Simulation summary

Task: estimate the r2SCAN result for Ta3Ga2C2 (P63/mmc).
Answer: cell volume per atom 14 Å³ per atom

Q: What does r2SCAN give for tetragonal Na2NdPd2 (P4/mbm) (remark: 4f moments left out)?
A: The net magnetic moment μ is 0.0 μB per atom.

Task: estimate the HSE06 result for Zn2I3Br (Cmc21).
Answer: calculated smallest valence-to-conduction band separation at the same k-point 3.48 eV, calculated Eg^SOC 3.32 eV, density 4.05 g/cm3 and energy above the convex hull of competing phases 19 meV per atom

Q: What does r2SCAN for the defects, against the other code's G0W0 band edges give for 15R-SiC (R3m)?
A: The p-type pinning energy E_pin(p) − E_VBM(G₀W₀) is -0.22 eV and the n-type dopability limit EC − EF (EC from one-shot GW) is -1.65 eV.

Task: estimate the r2SCAN+rVV10 result for triclinic UO2(SO4) (P-1).
Answer: exfoliation energy 14.0 meV Å⁻²

Task: estimate the r2SCAN result for ScFeOs2Al2 (P-3m1).
Answer: cell volume per atom 14 Å³ per atom

Q: What does r2SCAN give for the (0001) face of rhombohedral Ga15Al16Ge2As31 (R3m) (remark: may be polar)?
A: The γ_surf is 1.0 J/m².

Q: What does r2SCAN give for monoclinic Ga(OH)2F (P21/c)?
A: The electron band mass is 0.44 m_e.

Task: estimate the r2SCAN result for trigonal Ti29N30 (P3m1).
Answer: shear modulus μ 193 GPa and Young's modulus of elasticity 474 GPa

Q: What does r2SCAN+rVV10 give for tetragonal Cs2AgYBr6 (I4/m)?
A: The density is 4.52 g/cm3, the energy above the convex hull of competing phases is -1 meV per atom and the cohesive energy is 3.62 eV per atom.

Q: What does r2SCANh give for Zn15PdSn8O32 (C2/m)?
A: The net magnetic moment μ is 0.0 μB per atom.

Task: estimate the r2SCAN result for tetragonal Ni7Pt4Zn2In3N2 (P4/mmm).
Answer: heat of formation -0.3 eV per atom

Q: What does RPBE give for the (11-20) face of Chevrel-phase LaMo6S8?
A: The DFT-RPBE adsorption energy Ead of molecularly adsorbed CO2 is -0.09 eV.

Task: estimate the r2SCAN+rVV10 result for tetragonal MgCdS2 (I-42d).
Answer: density 3.52 g/cm3, energy above the convex hull of competing phases 29 meV per atom and cohesive energy 3.54 eV per atom

Task: estimate the r2SCAN+rVV10 result for tetragonal ScGeSe (P4/nmm).
Answer: density 5.61 g/cm3, energy above the convex hull of competing phases 118 meV per atom, cohesive energy 4.87 eV per atom and density of states at the Fermi level 0.35 per eV per atom

Task: estimate the r2SCAN result for tetragonal La4In2O4Te3 (I4/mmm).
Answer: density 6.27 g/cm3, energy above the convex hull of competing phases 56 meV per atom and cohesive energy 5.53 eV per atom

Task: estimate the r2SCAN result for rhombohedral Sm4Cd2PdPtO12 (R3).
Answer: density 8.14 g/cm3 and energy above the convex hull of competing phases 73 meV per atom

Q: What does r2SCAN+rVV10 give for tetragonal CdCoS2 (I-42d)?
A: The bulk modulus is 69 GPa.

Task: estimate the r2SCAN+rVV10 result for a neutral Se vacancy defect (Vac_Se) in trigonal Hg3W8Se16 (P-3m1).
Answer: change in net magnetic moment per vacancy 0.00 Bohr magnetons

Task: estimate the r2SCAN result for monoclinic Fe4CoP4 (Cm).
Answer: density 5.92 g/cm3, energy above the convex hull of competing phases 130 meV per atom, cohesive energy 4.42 eV per atom and density of states at the Fermi level 0.54 per eV per atom

Task: estimate the r2SCAN result for monoclinic Ca4Tc5O20 (C2/c).
Answer: shear modulus μ 29 GPa and Young's modulus of elasticity 76 GPa

Q: What does an optimally tuned hybrid (PBE-based, with a spin-orbit correction) give for CdAl2Te4 (Pmn21)?
A: The calculated smallest vertical gap minus fundamental gap at the optimally tuned hybrid level is 0.00 eV.

Q: What does r2SCAN give for the (111) face of cubic Sc3Zn3N (Fd-3m)?
A: The γ_surf is 1.5 J/m².

Task: estimate the r2SCAN result for orthorhombic ScTaW2C4 (Pmmn).
Answer: shear modulus μ 230 GPa and Young's modulus of elasticity 557 GPa